Calculated properties

When the etch step (*O)2SiF2 + HCl(g) → (*O)SiClF2 + *OH (HCl breaking the Si-O back bond) on amorphous SiO₂ with an OH coverage of 4.1 nm⁻² (at a site where one Si atom starts bonded to F at 1.58, F at 1.58, O at 1.59, O at 1.61 Å, 1.45 nm² cell) is calculated with transition-state theory on rev-vdW-DF2//r2SCAN+rVV10 (remark: r2SCAN+rVV10 missed its lab check on barriers; one patch of a glass that a learned potential made; one site of one small amorphous model; the reference surface relaxed to a lower form; the surface is metastable, as it has a lower form), the base-10 logarithm of the forward rate per unoccupied site in s⁻¹, from the gas at 1 Torr, 25 °C is -15.8, the base-10 logarithm of the forward rate per unoccupied site in s⁻¹, from the gas at 1 Torr, 250 °C is -8.1, the base-10 logarithm of the forward rate per unoccupied site in s⁻¹, from the gas at 1 Torr, 600 °C is -3.9, the log10 of the unimolecular rate constant in s⁻¹ at 25 °C, adsorbed state to transition state is -11.0, the log10 of the unimolecular rate constant in s⁻¹ at 250 °C, adsorbed state to transition state is -1.3 and the log10 of the unimolecular rate constant in s⁻¹ at 600 °C, adsorbed state to transition state is 3.8.
When the reaction Si2H6(g) → Si2H5* + H* (dissociative adsorption) at two neighbouring rebonded atoms at a step's foot (bare Si and bare Si) on adsorbate-free Si(001)-2×1 with SB steps in the rebonded configuration (4.73 nm² cell) is calculated with transition-state theory on HSE06-D3(BJ)//r2SCAN+rVV10 (remark: r2SCAN+rVV10 missed its lab check on barriers; the steps were kept buckled, though a level form with spins is lower in some methods), the log10 of the rate in s⁻¹ per unoccupied site for gas-phase reactant at 1 Torr crossing the barrier at 1000 °C is 4.3.